| Formula | Space group | System | Functional | Remark | Result |
|---|---|---|---|---|---|
| rhombohedral Zr₃C₂ | #166 | neutral hydrogen at an interstitial site (Hᵢ), 35-atom cell, C-rich | LAK | doubtful: it includes the strain energy of another functional's geometry | ΔE_f -0.8 eV |
| hexagonal Ti₃Co₂Au₃ | #189 | cadmium incorporated on the gold sublattice (Cd_Au), 1 in 9 | BEEF-vdW | doubtful: it includes the strain energy of another functional's geometry | substitution energy E_sub 0.6 eV |
| Co₂Ni₂Cu | - | slab cut parallel to the (101̄0) plane, about 8 Å thick (on the ordered crystal's own axes), with Ir for the outermost Ni | DFT-PBEsol | - | mean nearest-neighbour (NN) spacing 2.388 Å; z_max − z_min of the atomic positions 7.913 Å; nearest-neighbour separation between a substitutional atom and the host film 2.448 Å |
| Hg3Zn5SSe7 | Pm | neutral Zn vacancy (site 4 of 5), 32-atom cell, from the pure elements | DFT-r2SCAN | - | ΔE_f 3.3 eV |
| monoclinic Zr₂RhAu₆ | #12 | (010) slab, 3.8 Å film | r2SCAN+SOC | - | density of states within about 0.2 eV of the Fermi energy 0.402 states/eV per atom |
| monoclinic NiCu₂AgAl | #6 | - | WC | - | total magnetic moment per atom 0.0 μB/atom |
| orthorhombic LiSn₇Se₈ | #69 | close pair | DFT-r2SCAN | doubtful: the k-mesh, or the interpolation on it, may be too coarse | pair interaction energy E_int (negative values indicate attraction) 0.493 eV |
| cubic KVCl₆ | #216 | - | B1WC | - | calculated widest gap in the density of states around E_F 1.827 eV; calculated HOMO-LUMO gap 1.827 eV |
| tetragonal CaZrIr₄Si₄ | #123 | ruthenium incorporated on the iridium sublattice (Ru_Ir), 1 in 12 | PET-MAD-S 1.6 (machine-learned potential) | - | substitution energy E_sub 0.4 eV |
| orthorhombic InGa₂As₃ | #25 | neutral gallium-on-indium antisite defect (Ga_In), 24-atom cell, from the pure elements | DFT-HSE06 | doubtful: it includes the strain energy of another functional's geometry | ΔE_f -0.3 eV |
| rhombohedral ordered In₀.₇₅Al₀.₂₅P | #166 | neutral hydrogen at an interstitial site (Hᵢ), 32-atom cell | DFT-PBEsol | - | density of states within about 0.4 eV of the Fermi energy 0.370 states/eV per atom |
| MgPb2SSe2 | Imm2 | (100) surface, 10.2 Å film | DFT-HSE06 | - | calculated smallest direct gap 0.804 eV |
| rhombohedral MnCo₄Al₃ | #166 | - | DFT-r2SCAN | - | ρ_calc 6.761 g/cm3; mean nearest-neighbour (NN) spacing 2.445 Å; average nearest-neighbor distance around Al (CN = 8) 2.454 Å |
| tetragonal ZrGeO₄ | #141 | phosphorus incorporated on the oxygen sublattice (P_O), 1 in 24 | DFT-r2SCAN | - | net spin magnetisation per cell 1 Bohr magnetons; maximum local spin moment 0.386 Bohr magnetons |
| tetragonal Rb₂NiCl₅ | #107 | bromine incorporated on the chlorine sublattice (Br_Cl) (site 2 of 2), 1 in 20 | DFT-HSE06 | - | cell parameter a 7.214 Å; c lattice constant 9.592 Å; average distance from the impurity site to its closest neighbour 2.357 Å; relative change in volume per atom 0.827 % |
| monoclinic SnSbTe₃ | #11 | silicon incorporated on the antimony sublattice (Si_Sb), 1 in 8 | DFT (LDA) | - | density of states within about 0.4 eV of the Fermi energy 0.429 states/eV per atom |